Calculated properties

* electron-impact dissociative attachment of WFCl gas forming WF and Cl⁻: CCSD(T)//ωB97X-D3(BJ) (remark: not checked against measurements; includes a large, rough spin-orbit shift; a ground state's spin is unsure) thermochemical threshold energy at 0 K 1.30 eV
* the reaction RuCl2(CO)3* + Al* → RuCl(CO)3* + AlCl* on Ru(0001): optB88-vdW//rev-vdW-DF2 (remark: the same calculation in rev-vdW-DF2 missed its lab check) activation barrier from the separately adsorbed reactants 0.27 eV
* Mg–W pair (neutral atoms, isolated), state: lowest found, energy reference: free atoms: scalar-relativistic r2SCAN (remark: not checked against measurements; lacks spin-orbit coupling, which matters here) interaction energy (1.5 Å apart) 15.12 eV, interaction energy (1.6 Å apart) 10.95 eV, interaction energy (1.8 Å apart) 5.519 eV, interaction energy (2 Å apart) 2.301 eV, interaction energy (2.2 Å apart) 0.551 eV, interaction energy (2.4 Å apart) -0.335 eV
* dissociative attachment of a free electron to WOCl4 (gas phase, products WCl4⁻ and O): CCSD(T)//ωB97X-D3(BJ) (remark: not checked against measurements; a large triples correction) thermochemical threshold energy at 0 K 3.93 eV
* the reaction Al(CH3)3Cl* → Al(CH3)2Cl* + CH3* on Rh(111): optB88-vdW//rev-vdW-DF2 (remark: the same calculation in rev-vdW-DF2 missed its lab check; a pose with a barely broken bond is lower; an earlier saddle may be higher) activation barrier from the adsorbed reactant 0.06 eV
* the reaction MoI2* → MoI* + I* on Si-terminated hexagonal MoSi2(10-11): rev-vdW-DF2 (remark: this method missed its lab check; the surface itself rearranges) activation barrier from the adsorbed reactant 0.24 eV
* one W atom on free-standing pristine monolayer WSe2 in the 1H phase, under 4% biaxial tension, at the site with the largest binding energy: r2SCAN+rVV10 distance from the sheet's mid-plane 0.00 Å, Bader charge of W 0.97 e, Hirshfeld moment of W 0.00 μB, net spin moment 0 μB, shortest W-Se distance 2.53 Å, shortest W-W distance 2.61 Å
* isolated Co_ad on Mo(110) (biaxial tension, ε = 3%): DFT-PBEsol (remark: the same calculation in r2SCAN+rVV10 missed its lab check on metal adatoms; functionals disagree on its spin) adsorption energy from the free atom (negative if bound) -5.259 eV
* fluorinated monoclinic HfO2(-111) surface (18.3 F/nm²), O atom (bonded to C, and to Hf of the surface) of intact adsorbed HCOOH, at a coverage of 0.76/nm²: HSE06 ΔSCF on r2SCAN+rVV10 geometries (remark: not checked against measurements; the surface is metastable, as it has a lower form; a bond of the surface opens) core-level O 1s binding-energy shift (relative to O bonded to C in gaseous HCOOH) 0.88 eV
* reaction [Al(H2O)6]³⁺ + C6H8N3O2⁻ ⇌ [Al(C6H8N3O2)(H2O)3]²⁺ + 3 H2O in aqueous solution, ligand, in any protonation state: L-histidinate: ωB97M-V/SMD//B3LYP-D4 with 12 explicit outer waters (remark: this method missed its lab check; the method's mean absolute error on like measurements is 1.8 log units) log10 of the binding constant at 25 °C 8.8, standard Gibbs energy of reaction at 25 °C -50.0 kJ/mol
* gas-phase dissociative electron attachment e⁻ + HfCp2F → HfCpF + Cp⁻: PBE0-D3(BJ)//ωB97X-D3(BJ) (remark: not checked against measurements) thermochemical threshold energy at 0 K 2.74 eV
* a-Si3N4 surface bearing 4.3 NH2 groups and 4.3 NH groups per nm², reaction [C4H11O3Si]* + Mo(CO)6 → [C4H11O3Si]Mo(CO)5* + CO at a full inhibitor layer of butyltrihydroxysilane (bound by Si(nBu)(OH)3 + NH2* → SiC4H11O3* + NH3; 3.4 per nm²), 1.16 nm² surface unit cell: optB88-vdW//r2SCAN+rVV10 (remark: not checked against measurements; from a constrained structure, not a true saddle; its edge-sharing tetrahedra may be unusually reactive; one patch of a glass that a learned potential made; the slab has a lower form) transition-state energy (relative to the separated reactants) 1.04 eV, activation barrier (from the adsorbed state) 1.73 eV